Simulation summary

crystal  system  functional  remark  ωim of H in the fixed host, lowest of three modes [1/cm]  H vibrational frequency (host atoms fixed, middle of three modes) [1/cm]  highest of the three normal-mode frequencies of hydrogen in a rigid host [1/cm]
additional H atom in a-W₃₆Si₁₄N₅₀  in one cell, at the highest saddle of the easiest endless path, with nearby atoms W 1.68, N 1.89, N 2.15 Å away  DFT-r2SCAN  a learned potential made the glass  469  1111  1994